Simulation summary

| Compound | Space group | System | Method | Result |
|---|---|---|---|---|
| LaGa4Al | Cmcm, no. 63 | - | r2SCAN | ΔHf -0.36 eV/atom |
| Li3NbO4 | I-43m, no. 217 | Fe on the Nb site (FeNb), substitution level 1/4 | r2SCAN | substitution energy 6.34 eV |
| HfSe5 | Cmcm, no. 63 | - | SevenNet-l3i5+D3(BJ) (machine-learned potential) | ΔHf -0.63 eV/atom |
| NbMoS2Se2 | C2/m | - | vdW-DF-cx | density of states within about 0.4 eV of the Fermi energy 0.559 states/eV per atom |